First-principles data

* amorphous In-Ga-Zn-O (In:Ga:Zn = 2:1:1), O atom (bonded to 2 In, 1 Ga and 1 Zn; to 2 In and 1 Ga without the defect; 3.91 Å from the defect) at an O vacancy (charge +2; the missing O was bonded to 3 In and 1 Zn; nearest metals In at 2.2 Å, In at 2.6 Å, Zn at 2.7 Å, In at 2.7 Å and In at 3.3 Å): HSE06 on r²SCAN geometries (remark: such values missed their lab check; a learned potential made the glass; includes a lasting rearrangement of the glass) ¹⁷O quadrupole coupling C_Q (eQV_zz/h) 4.74 MHz
* PF$_{3}$* on Ir(111), supercell area of 1.03 nm²: rev-vdW-DF2 (remark: at best metastable in rev-vdW-DF2; a forced packing, past saturation) electron work function at a surface coverage of 7.8 nm⁻² 5.81 eV, average Bader charge per adsorbate at a coverage of 7.8 nm⁻² 0.12 e
* InAs (indium arsenide), phosphorus dopant on an indium site (P$_{\mathrm{In}}$), charge state +2, free-carrier scattering neglected, defect concentration 1 × 10²⁰ cm⁻³: PBEsol (partly with r²SCAN force constants) + T-matrix and Boltzmann transport (remark: the same calculation in r2SCAN missed its lab check on dopants that give free carriers; the defect's scattering is probably a little low; the host's gap nearly or wholly closes in this functional) average inverse relaxation time for phonon-defect scattering at 0.5 THz 0.057 ns⁻¹, average inverse relaxation time for phonon-defect scattering at 1 THz 3.0 ns⁻¹, average inverse relaxation time for phonon-defect scattering at 1.5 THz 63 ns⁻¹, average inverse relaxation time for phonon-defect scattering at 2 THz 81 ns⁻¹
* aqueous half-reaction [AsO2(OH)2]⁻ + 2 H⁺ + 2 e⁻ ⇌ [AsO(OH)2]⁻ + H2O: ωB97M-V/C-PCM//B3LYP-D4 with no outer waters (remark: the same calculation in ωB97M-V/SMD missed its lab check) standard electrode potential relative to the standard hydrogen electrode (SHE) 0.36 V
* vapor-phase oxidative addition (OA) step MoI$_{4}$ + NH$_{3}$ → MoH(NH$_{2}$)I$_{4}$: PBE0-D3(BJ)//ωB97X-D3(BJ) (remark: the same calculation in ωB97M-V missed its lab check on activation energies) enthalpy barrier at 298 K with respect to the free reactants on the singlet potential energy surface 149.3 kJ/mol
* gaseous BMe: PBE0-D3(BJ) d(B-C), centre to ligand 1.530 Å, IAO partial charge of the central B atom 0.11 e, net atomic charge of the central boron atom by Bader partitioning 0.74 e
* NiSi$_{2}$ (nickel silicide), B step (close-packed, with a triangular microfacet) on the (111) surface, fluorite structure, unreconstructed, terrace ending in a whole Si-Ni-Si layer, one layer high, from the vicinal (553) surface with terraces 14.3 Å wide, second lowest-energy edge termination in PBEsol at midway chemical potentials, whose least coordinated atom is Ni with 4 neighbours, with 1 fewer Si atom per period than the crystal and its terraces would have: r²SCAN+rVV10 on rescaled PBEsol geometries (remark: this method missed its lab check) formation energy per step period at the center of the chemical potential range bounded by the pure elements 747 meV, step energy per unit length at chemical potentials midway between the pure-element limits 196.4 meV/Å, step energy per repeat unit under Ni-rich conditions (Δμ_Ni = 0 relative to elemental Ni) 475 meV, step energy per repeat unit under Si-rich conditions (Δμ_Si = 0 relative to elemental Si) 1018 meV
* alpha-quartz SiO$_{2}$, complex of a magnesium dopant on a silicon site and a nitrogen dopant on an oxygen site (Mg$_{\mathrm{Si}}$–N$_{\mathrm{O}}$), charge +2, spin 1/2, about C1 symmetry, nucleus: Si with 4 O at 1.59 to 1.70 Å, 2.71 Å from the atom with the most spin: DFT-HSE06 net spin within the atom's Voronoi cell 0.005 electrons, site-projected net spin of s character (PAW sphere) 0.002 electrons, net p-electron spin within the atom's projector augmented-wave sphere 0.003 electrons, d-orbital spin population in the atom's PAW sphere 0.001 electrons
* F at an interstitial site in low-density amorphous InGaZnO$_{4}$, ρ = 5.24 g cm⁻³, fluoride site in the -1 state, F–cation distances 2.11 Å (Ga), 2.17 Å (In), 2.25 Å (In), E$_{F}$ at the CB edge, vs. ½F$_{2}$: DFT-HSE06 (remark: a learned potential made the glass; not checked against measurements; one site in one model) defect formation energy E^f[X^q] for q = -1 -2.84 eV
* Si–Si bond rupture in aqueous medium with HF$_{2}$⁻ as the etching species (silicon represented by the cluster SiH$_{2}$(OH)–SiH$_{2}$SiH$_{3}$), associative attack at 1 molar etchant, with 3 more water molecules included explicitly: LC-ωPBE-D3(BJ)/SMD//B3LYP-D4 (remark: this method missed its lab check) Gibbs free energy change from the separated reactants to the product complex at 25 °C -86.3 kJ/mol
* decomposition of adsorbed SiIN(C(CH$_{3}$)(NCH(CH$_{3}$)$_{2}$))(CH(CH$_{3}$)$_{2}$) to adsorbed SiN(C(CH$_{3}$)(NCH(CH$_{3}$)$_{2}$))(CH(CH$_{3}$)$_{2}$) and an adsorbed iodine atom on the Co/Si-terminated (100) surface of CoSi: optB88-vdW//rev-vdW-DF2 (remark: the same calculation in rev-vdW-DF2 missed its lab check; the top lies below the separated reactants or products) reaction barrier measured from the adsorbed reactant 0.11 eV
* a-Al$_{2}$O$_{3}$ (7.2 OH/nm²), reaction [C2F3O2]* + Mo(CO)6 → [C2F3O2]Mo(CO)5* + CO at a full inhibitor layer of CF3COOH (bound by CF3COOH + OH* → C2O2F3* + H2O; 3.6 per nm²), surface cell area 1.11 nm², p = 10 Pa: transition-state theory on HSE06-D3(BJ)//r²SCAN+rVV10 (remark: not checked against measurements; an unconfirmed saddle; one patch of a glass that a learned potential made; the separated products may be too high; the slab has a lower form; with estimated vibrations) log10 of net reaction events per site per second at 150 °C, disregarding competing reactions -13.9, log10 of net reaction events per site per second at 250 °C, disregarding competing reactions -11.2, log10 of net reaction events per site per second at 350 °C, disregarding competing reactions -9.4
* SnCl$_{4}$/Si(100)-(2×1)-H (one H bonded to each dimer atom), coverage 0.85 per nm², reacted: split into SnCl3 (on Si) and Cl (on Si), 1 Sn-Cl bond opened: RPBE-D3//r²SCAN+rVV10 (remark: not checked against measurements; other products may be lower) adsorption energy with surface reaction, referenced to the gas-phase molecule (exothermic negative) -1.11 eV
* otherwise H-covered Si(001)-2×1, reaction Cl* + H* → HCl(g) (recombinative desorption) at the two atoms of one dimer (Si-Cl and C-H), 2.36 nm² cell: transition-state theory on RPBE//r²SCAN+rVV10 (remark: r2SCAN+rVV10 missed its lab check on barriers; a lower path may exist; the products lie above the transition state) log10(k/s⁻¹) at 400 °C -4.9, log10(k/s⁻¹) at 600 °C -0.5, log10(k/s⁻¹) at 800 °C 2.2, log10(k/s⁻¹) at 1000 °C 4.1
* aluminum and fluorine co-doped monoclinic ZrO$_{2}$ (P21/c) with cation-site and anion-site dopant fractions of 12.5% and 6.25% respectively, 0 GPa, Zr$_{28}$Al$_{4}$O$_{60}$F$_{4}$ quasirandom supercell, single configuration: DFT (LDA) (remark: not checked against measurements) average high-frequency dielectric constant ε$_{∞}$ 4.94
* H interstitial in an amorphous Ga-Zn mixed oxide (Ga:Zn = 5:1 by moles of metal), averaged over sites, Fermi level at E$_{C}$, chemical potential from ½H$_{2}$: DFT-HSE06 (remark: a learned potential made the glass; not checked against measurements; some of its traps are shallow in r2SCAN, and may ionise in a larger cell) defect formation energy E^f[X^q] for q = -1 0.41 eV